Calculated properties

SiH3(NMe2) adsorbed on dried amorphous SiO2, with strained, exposed Si and 1.4 free OH per nm², coverage 0.69 per nm², intact / rev-vdW-DF2//r2SCAN+rVV10 (remark: the same calculation in r2SCAN+rVV10 missed its lab check; one small patch, and a learned potential made the glass; the surface is metastable, as it has a lower form; at best metastable, as a reacted form is lower in r2SCAN+rVV10) / electronic adsorption energy ΔE_ads, exothermic negative: -1.65 eV
N_O in a-InGaZnO4, at an O site originally bonded to In at 2.06 Å, Zn at 2.16 Å, In at 2.21 Å, In at 2.24 Å, Fermi level at the conduction band minimum, against ½N2 and ½O2 / r²SCAN (remark: a learned potential made the glass; not checked against measurements, and a related check on crystals missed; one site in one model; the holes would rather be in the valence band) / E_form, charge state +1: 6.24 eV